initially bare Mo(110), after adsorbing 4.8 F per nm², 0.84 nm² cell; r2SCAN+rVV10; no. of broken back bonds (whole cell) 0.0
TiN(111), with a full layer of O in the places of the next N, after adsorbing 6.5 Cl per nm², 0.93 nm² cell; r2SCAN+rVV10 (remark: a rebuilt layer, which a real surface needn't reach); no. of broken back bonds (whole cell) 12
rearranged OH-terminated amorphous InGaZnO₄ after adsorption of 6.9 HF/nm², 1.16 nm² cell; r2SCAN+rVV10 (remark: a rebuilt layer, which a real surface needn't reach; one patch of a glass that a learned potential made); no. of broken back bonds (whole cell) 8
rearranged configuration of the OH-covered amorphous Al₂O₃ surface after exchange of 3.6 OH groups per nm² for Cl, 1.11 nm² cell; r2SCAN+rVV10 (remark: a rebuilt layer, which a real surface needn't reach; one patch of a glass that a learned potential made); no. of broken back bonds (whole cell) 7
clean RuAl(110) surface after uptake of 1.0 F atoms/nm², 1.00 nm² cell; r2SCAN+rVV10 (remark: r2SCAN+rVV10's magnetism here may be an artefact); no. of broken back bonds (whole cell) 0.0
Si(110):H, one H on each top Si atom, after substituting Br for 9.6 H per nm², 1.25 nm² cell; r2SCAN+rVV10 (remark: a rebuilt layer, which a real surface needn't reach); no. of broken back bonds (whole cell) 3
S-covered Ni(100) at a coverage of 16.7 S atoms/nm², starting from the clean surface, 0.96 nm² cell; r2SCAN+rVV10 (remark: a rebuilt layer, which a real surface needn't reach; its electronic state is in doubt); no. of broken back bonds (whole cell) 62
Br-covered Au(100) at a coverage of 5.9 Br atoms/nm², starting from the clean surface, 1.34 nm² cell; r2SCAN+rVV10; no. of broken back bonds (whole cell) 0.0